When a sheet of Hg2MoO4 is calculated with AM05, the electron affinity is 4.18 eV.
When a sheet of WPI (on the lattice of WPBr) is calculated with PBEsol (remark: doubtful), the electron affinity is 5.73 eV.
We ran PBEsol on a freestanding sheet of SnS2 (uniaxially strained by +1.6% along a shortest lattice vector, transverse dimensions unchanged) and found that its electron affinity is 5.33 eV.
We ran HSE06 on a freestanding sheet of GeBi2Te4 and found that its electron affinity is 4.21 eV.
We ran PBEsol on a freestanding sheet of Zr3S5Se and found that its electron affinity is 5.30 eV.
We ran HSE06 on a sheet of NiBr2 and found that its electron affinity is 4.01 eV.
When a freestanding sheet of SnBiSbTe4 is calculated with PBE, the electron affinity is 4.40 eV.
We ran revPBE on a freestanding sheet of WSSe (remark: doubtful) and found that its electron affinity is 3.32 eV.
We ran rev-vdW-DF2 on a freestanding sheet of GaTe (-0.75% in-plane biaxial strain) and found that its electron affinity is 3.95 eV.
We ran PBE on a sheet of InSe and found that its electron affinity is 4.50 eV.
We ran PBEsol on a freestanding sheet of GeSSe (remark: doubtful) and found that its electron affinity is 5.88 eV.
We ran PBE on a sheet of Ti4N4Cl3Br (remark: doubtful) and found that its electron affinity is 5.89 eV.